Calculated properties

crystal; system; theory; remark; result
Si(100)-(2×1):F with F–Si–Si–F dimers; N atom (bonded to H and 2 C, and to Si of the surface) of intact adsorbed HNMe2, adsorbed at an areal density of 0.85/nm²; HSE06 ΔSCF on r²SCAN+rVV10 geometries; not checked against measurements; core-level N 1s binding-energy shift (relative to N bonded to H and 2 C in gaseous HNMe2) 1.63 eV
gas-phase ion-pair formation e⁻ + BCl2(SMe) → BCl2⁺ + SMe⁻ + e⁻; -; PBE0-D3(BJ)//ωB97X-D3(BJ); not checked against measurements; thermochemical threshold at 0 K 10.10 eV